Simulation summary

Crystal & System & Theory & Remark & Energy of the interstitial C above the most stable state of C there [eV] \\
\hline
carbon interfacial diffusion at the coincidence-lattice interface of Rh(111) against Ta-terminated WC-type TaN(0001) & 16:13 coincidence cell, rotation angle 13.9°, TaN strained by 1.5% and 1.5% & r2SCAN meta-GGA & this method missed its lab check; an idealized interface & 0.00 \\
C diffusion along the coincidence interface of Cu(111) with Ta-terminated WC-type TaN(0001) & matched at 4:3 surface cells, rotated by 30°, TaN strained by -0.6% and -0.6% & GGA-PBEsol & the same calculation in r2SCAN missed its lab check; an idealized interface; some host atoms leave their sites in the lowest form & 0.00 \\